DFT results

crystal, system, functional, remark, result
β-Si₃N₄(0001) surface with 6.0 NH₂/nm² and 6.0 NH/nm², "reaction N-H* + SiH3Me → N-SiH2Me* + H2 (first ligand exchange), A_cell = 1.50 nm²", HSE06-D3(BJ)//r2SCAN+rVV10, -, "calculated gap between the highest occupied and lowest unoccupied levels of the unreacted thin slab (surface states included) 4.14 eV; highest occupied level of the slab relative to the vacuum level before the reaction -4.87 eV; E_LUMO of the slab vs. vacuum (before the step) -0.73 eV; calculated band gap of the thin slab at the transition state (surface states included) 4.36 eV; calculated band gap of the thin slab after the reaction step (surface states included, any gas-phase product removed) 4.27 eV; vacuum-referenced highest occupied level of the reacted slab once any volatile product has desorbed -5.06 eV"
α-quartz SiO₂(10-10) with 7.6 vicinal silanols per nm², "etch step (*O)2SiF2 + H2O(g) → (*O)SiF2(OH) + *OH (H2O breaking the Si-O back bond; once the site has reacted with 1 HF), A_cell = 1.31 nm²", HSE06-D3(BJ)//r2SCAN+rVV10, -, "calculated gap between the highest occupied and lowest unoccupied levels of the thin slab before reaction, including surface states 7.31 eV; highest occupied level of the slab relative to the vacuum level before reaction -9.23 eV; energy of the lowest unoccupied state of the initial slab, referenced to vacuum -1.92 eV; calculated thin-slab band gap including surface states at the transition state 7.31 eV; calculated energy gap Eg of the thin slab with its surface states after reaction, before product desorption 7.29 eV"
OH-terminated Si(111) (one OH per top-layer Si), "etch step (*Si)3Si(OH) + HF(g) + HF(g) → (*Si)3SiF + HF(g) + H2O(g) (HF replacing OH, with a second HF as the proton's relay), A_cell = 1.15 nm²", HSE06-D3(BJ)//r2SCAN+rVV10, "its k-points omit Γ, so the gap may be too wide", "calculated gap between the highest occupied and lowest unoccupied levels of the thin slab before reaction, including surface states 1.74 eV; highest occupied level of the slab relative to the vacuum level before reaction -4.91 eV; energy of the lowest unoccupied state of the initial slab, referenced to vacuum -3.17 eV; calculated thin-slab band gap including surface states at the transition state 1.75 eV; calculated band gap Eg of the thin slab after reaction (surface states included, any gas-phase product removed) 1.74 eV; vacuum-referenced energy of the slab's highest occupied state after reaction and desorption of any volatile product -5.12 eV"
"Ge(100)-(2×1), with one Br on each dimer atom", "etch step (*Ge)GeBr3 + HBr(g) → *GeH + GeBr4(g) (HBr breaking the last Ge-Ge back bond; once the site has reacted with 2 HBr), 1.28 nm² cell", HSE06-D3(BJ)//r2SCAN+rVV10, "includes the strain of a crowded layer; its k-points omit Γ, so the gap may be too wide; may include the relief of strain in an etched pit", "calculated band gap Eg of the thin slab after reaction (surface states included, any gas-phase product removed) 1.78 eV; vacuum-referenced energy of the slab's highest occupied state after reaction and desorption of any volatile product -6.31 eV; bottom of the slab's unoccupied states relative to vacuum at the end of the step, with any evolved gas removed -4.53 eV"
Cl-terminated Si₀.₅Ge₀.₅(100)-(2×1) with one Cl per dimer atom, "etch step Cl2(g) → Cl (held as an anion, near the surface but with no covalent bond to it) + Cl (on the site's neighbour Ge and the site's own Si), with the surface's Ge-Si (the named bond) parted (the first reaction of Cl2 near the Si-Ge dimer bond of (*Ge)2(*GeCl)SiCl), near the site: one Ge that starts bonded to Cl at 2.16, Si at 2.40, Si at 2.41 and Si at 2.46 Å, 1.22 nm² cell", r2SCAN+rVV10, "its k-points omit Γ, so the gap may be too wide; one random arrangement of the alloy", "calculated gap between the highest occupied and lowest unoccupied levels of the thin slab before reaction, including surface states 1.48 eV; calculated thin-slab band gap including surface states at the transition state 1.20 eV; calculated energy gap Eg of the thin slab with its surface states after reaction, before product desorption 1.20 eV"